{"formula": "hexagonal close-packed nickel", "case": "(0001) facet, 6.1 Å film", "xc": "DFT (PBE)", "magnetic moment per atom [μB per atom]": 0.66}
{"formula": "MnSn₂ (manganese distannide)", "sg": "I4/mcm, tetragonal", "case": "(101) facet, 6.2 Å film", "xc": "r2SCAN meta-GGA", "magnetic moment per atom [μB per atom]": 1.00}
{"formula": "Co-Fe compound CoFe", "case": "slab model of the (001) surface, about 8 Å thick ({110} on the underlying cubic axes), with Mn for the outermost Fe", "xc": "revPBE", "magnetic moment per atom [μB per atom]": 2.26}
{"formula": "Fe6PtSi", "sg": "P4/mmm", "xc": "r2SCAN meta-GGA", "magnetic moment per atom [μB per atom]": 2.02}
{"formula": "Au", "case": "(111) film, about 9 Å thick, with Mo for the outermost Au", "xc": "revPBE", "magnetic moment per atom [μB per atom]": 0.00}
{"formula": "Ni2GeO4", "sg": "Fd-3m", "xc": "DFT (PBE)", "remark": "doubtful", "magnetic moment per atom [μB per atom]": 0.57}
{"formula": "Fe-Pt-Ni compound Fe₂PtNi", "sg": "Pmmm, orthorhombic", "case": "(110) facet, 8.6 Å film", "xc": "DFT (PBE)", "magnetic moment per atom [μB per atom]": 1.72}
{"formula": "scandium manganese sulfide Sc₂MnS₃", "sg": "Immm, orthorhombic", "xc": "r2SCAN meta-GGA", "remark": "not the ground state", "magnetic moment per atom [μB per atom]": 0.73}
{"formula": "ZrVS4", "case": "sheet", "xc": "BLYP", "magnetic moment per atom [μB per atom]": 0.17}
{"formula": "silver chromium telluride AgCrTe₂", "sg": "R3m, rhombohedral", "case": "(112̄0) facet, 4.1 Å film", "xc": "DFT (PBE)", "magnetic moment per atom [μB per atom]": 0.75}
{"formula": "Co-Ni-Cu compound CoNi₂Cu", "sg": "Pmm2, orthorhombic", "xc": "DFT (PBEsol)", "magnetic moment per atom [μB per atom]": 0.68}
{"formula": "Rh-Co compound RhCo", "case": "slab model of the (001) surface, about 8 Å thick ({10-11} on the underlying hexagonal axes), with Pt for the outermost Co", "xc": "DFT (PBEsol)", "magnetic moment per atom [μB per atom]": 0.71}